When Al2Pt7CaSr2 in R-3m is calculated with r²SCAN, the reflectance (450 nm) is 57 %, the reflectance (550 nm) is 58 %, the reflectance (633 nm) is 58 % and the reflectance (650 nm) is 58 %.

We ran r2SCAN+rVV10 on CaIn2Te4 in I4/m and found that its energy above hull is 92 meV/atom, its cohesive energy is 3.26 eV/atom, its density is 5.11 g/cm³ and its formation energy with spin-orbit coupling is -0.753 eV/atom.

We ran r2SCAN+rVV10 on C6H4Cl2CuN2 in P21/c and found that its electrons per atom (filled shells, H 1s) is 0.7, its band centre from the valence band top (filled shells, H 1s) is -6.22 eV, its electrons per atom (filled shells, Cl 3p) is 5.6 and its band centre from the valence band top (filled shells, Cl 3p) is -2.26 eV.

When LuHCl2 in P63/mmc is calculated with r2SCAN+rVV10, the mean Bader basin volume (Lu) is 12.5 Å³, the mean Bader basin volume (H) is 6.5 Å³ and the mean Bader basin volume (Cl) is 27.2 Å³.

We ran r²SCAN on RhSc6Se2 in P-62m and found that its field gradient Vzz (Rh) is 13.0 ×10²¹ V/m², its field gradient's asymmetry (Rh) is 0.00, its field gradient Vzz (Se) is -4.91 ×10²¹ V/m² and its field gradient's asymmetry (Se) is 0.00.

When PuSr3Na2O6 in C2/m is calculated with r²SCAN, the distance to the next valence band of its spin is 0.12 eV.

We ran r²SCAN on Sc6Zn2CO in Fm-3m and found that its absorption of a small sphere in water (400 to 700 nm) is 16 μm²/μm³ and its absorption of a small sphere in water (700 to 1350 nm) is 4.1 μm²/μm³.

When C20H28Na2O26Zn in C2/m is calculated with r2SCAN+rVV10 shifted to the HSE06 gap, the refractive index at 589 nm (at 22° from a) is 1.48, the refractive index at 589 nm (at 34° from c) is 1.84 and the refractive index at 589 nm (along b) is 1.86.

We ran r2SCAN shifted to the HSE06 gap + spin-orbit coupling on BiLaBaO4 in Imma and found that its refractive index at long wavelengths is 2.15, its electronic permittivity is 4.61, its refractive index at 589 nm is 2.25, its birefringence at long wavelengths is 0.048, its birefringence at 589 nm is 0.059 and its Abbe number is 14.

When FeGaF5 in Immm is calculated with r2SCAN+U, the energy above hull is 27 meV/atom and the density is 4.12 g/cm³.

We ran r2SCAN+rVV10 on PaNaS3 in R-3 and found that its mean electron mass is 10.00 electron masses.

We ran r2SCAN+rVV10 on NaFrPo in P4/nmm and found that its field gradient Vzz (Po) is 3.71 ×10²¹ V/m² and its field gradient's asymmetry (Po) is 0.00.

When HfMnF6 in C2/m is calculated with HSE06, the sizes of the largest moments within atomic spheres (Mn) is 4.24 μB.

When Mn2FeAlO6 in P1 is calculated with HSE06, the theoretical least direct gap is 1.80 eV.

When IrRuZrHf in F-43m is calculated with r²SCAN, the site moments (Hf) is -0.05 μB, the site moments (Zr) is -0.04 μB, the site moments (Ru) is 0.56 μB and the site moments (Ir) is 0.31 μB.

We ran r2SCAN+U+rVV10 on Hg3MoF6 in C2/m and found that its volume is 16 Å³ per atom.

We ran r²SCAN on Al2AuMgLa in Imm2 and found that its colour CIELAB (L*) is 81, its colour CIELAB (a*) is 0.00, its colour CIELAB (b*) is 3 and its colour CIELAB (C*) is 3.

We ran r²SCAN on ordered LiMg0.25Cd0.75 in P-4m2 and found that its wavelength (dip in reflectance) is 510 nm and its reflectance (dip in reflectance) is 15 %.

When ordered BiSI0.5Cl0.5 in Pmm2 is calculated with r2SCAN+rVV10 shifted to the HSE06 gap, the theoretical onset above band gap is 0.30 eV, the onset of direct absorption at 10 per μm is 2.27 eV, the direct absorption at 589 nm is 0.92 per μm and the efficiency of an ideal solar cell 0.5 μm thick by direct absorption is 17.4 %.

When Ca6SeS5 in C2/m is calculated with r²SCAN, the bulk modulus is 60 GPa.

We ran r²SCAN on Al4InAg3Ca2 in P-4m2 and found that its reflectance (450 nm) is 48 %, its reflectance (550 nm) is 57 %, its reflectance (633 nm) is 57 % and its reflectance (650 nm) is 57 %.

When ordered Zr0.5Ti0.5Sb0.5As0.5 in P-3m1 is calculated with r²SCAN, the reflectance (450 nm) is 48 %, the reflectance (550 nm) is 47 %, the reflectance (633 nm) is 50 % and the reflectance (650 nm) is 50 %.

When ZnTl2SiTe4 in I-42m is calculated with r2SCAN+rVV10, the distance to the next valence band is 0.34 eV.

We ran r²SCAN on VTi3S6 in P-31c and found that its volume is 18 Å³ per atom.

When PbLi2SiSeS3 in Cm is calculated with r2SCAN shifted to the HSE06 gap + spin-orbit coupling, the refractive index at long wavelengths is 2.65, the electronic permittivity is 7.04, the refractive index at 589 nm is 3.16, the birefringence at long wavelengths is 0.160, the birefringence at 589 nm is 0.432 and the onset of direct absorption at 1 per μm is 2.03 eV.

We ran r2SCAN+rVV10 on LuKGeS4 in P21 and found that its nearest neighbours (Ge–S) is 2.18 Å, its nearest neighbours (Lu–S) is 2.73 Å and its nearest neighbours (K–S) is 3.14 Å.

We ran r²SCAN on Tl3Ac2Ba in P4/mmm and found that its states at Fermi level with spin-orbit coupling is 0.72 per eV per atom.

When C9H10NO9Tb in P-1 is calculated with r2SCAN+rVV10, the mean Bader charge (N) is -1.33 e, the mean Bader charge (H) is 0.35 e, the mean Bader charge (Tb) is 2.32 e, the mean Bader charge (C) is 0.78 e and the mean Bader charge (O) is -1.27 e.

When CuYC in C2/m is calculated with r²SCAN, the theoretical band gap is 0.0 eV.

When PtCoLa2C in P4/mmm is calculated with r²SCAN, the interband ε2 (3 eV) is 10 and the interband ε2 (5 eV) is 8.4.

When C13H12N4O3S in P21/m is calculated with r2SCAN+rVV10, the energy of formation is -0.2 eV per atom.

When La2YMgCo in P4/mmm is calculated with r²SCAN, the elastic constant (C11) is 66.5 GPa, the elastic constant (C12) is 31.9 GPa, the elastic constant (C13) is 28.9 GPa, the elastic constant (C33) is 73.1 GPa, the elastic constant (C44) is 17.2 GPa and the elastic constant (C66) is 20.3 GPa.